Calculated properties

Q: What does DFT-LDA give for C$_3$H$_{20}$N$_4$O$_{10}$ (Fmm2)?
A: The harmonic mean of the directional hole effective masses is 5.086 m₀.

Task: estimate the r2SCAN meta-GGA result for GaN$_6$Sc$_4$Y (P2/m) (uniaxial strain ∥ [100]: +4.5%).
Answer: harmonic mean of the directional hole effective masses 0.401 m₀, elastic strain energy 21.57 meV atom⁻¹ and uniaxial stress σ (positive in tension) 12.93 GPa

Task: estimate the LAK result for AgHgPS2O2 (C2) (remark: doubtful: it relaxed to a cell whose proportions differ from the given one's by over 8%).
Answer: harmonic mean of the directional hole effective masses 0.862 m₀

Q: What does GGA-PBEsol give for Al$_2$B$_2$InPSb$_4$ (Imm2)?
A: The harmonic mean of the directional hole effective masses is 0.170 m₀.

Q: What does TASK give for ordered Sn$_{0.125}$Ge$_{0.125}$Si$_{0.75}$ (I$\bar{4}$)?
A: The harmonic mean of the directional hole effective masses is 0.189 m₀.

Task: estimate the r²SCAN+D4 result for C18H10Se2 (P21/c).
Answer: harmonic mean of the directional hole effective masses 1.220 m₀

Q: What does GGA-PBEsol give for AuCsS$_2$ (Cmcm)?
A: The harmonic mean of the directional hole effective masses is 1.016 m₀.

Q: What does TASK give for C$_{12}$H$_{12}$S$_4$ (P2$_1$/c) (at p = 4 GPa)?
A: The harmonic mean of the directional hole effective masses is 0.663 m₀.

Q: What does SG4 give for N$_2$NaV (Fd$\bar{3}$m) (remark: doubtful)?
A: The harmonic mean of the directional hole effective masses is 0.276 m₀.

Q: What does rev-vdW-DF2 give for W3MoS8 (Imm2)?
A: The harmonic mean of the directional hole effective masses is 0.720 m₀.

Task: estimate the r2SCAN meta-GGA result for alpha-La$_2$O$_6$W (-2.25% equibiaxial strain in (001)) (remark: doubtful).
Answer: harmonic mean of the directional hole effective masses 2.387 m₀

Q: What does GGA-PBEsol give for HgO$_6$Ta$_2$ (P4$_2$/mnm)?
A: The harmonic mean of the directional hole effective masses is 2.062 m₀, the arithmetic mean of the Voigt and Reuss shear moduli is 61.74 GPa, the Hill Young's modulus E$_H$ is 167.2 GPa, the stiffness matrix element C11 is 234.8 GPa, the stiffness matrix element C12 is 159.9 GPa and the stiffness matrix element C13 is 159.4 GPa.

Task: estimate the GGA-PBEsol result for cubic lead scandium tantalate.
Answer: harmonic mean of the directional hole effective masses 0.459 m₀

Task: estimate the r2SCAN meta-GGA result for Bi2Te3O10 (C2/c) (-2.25% biaxial strain in the (001) plane, other dimensions held).
Answer: harmonic mean of the directional hole effective masses 1.512 m₀, elastic strain energy 4.931 meV atom⁻¹ and average in-plane normal stress (+ tensile, − compressive) -1.945 GPa

Task: estimate the GLLB-SC result for Sc2Ga4AlInO12 (C2) (+2% uniaxial strain along [100], other dimensions held) (remark: doubtful: the differences between the cells may be largely numerical noise or rounding).
Answer: harmonic mean of the directional hole effective masses 2.975 m₀

Task: estimate the r2SCAN meta-GGA result for AgBGaLiO$_4$ (I$\bar{4}$).
Answer: harmonic mean of the directional hole effective masses 1.484 m₀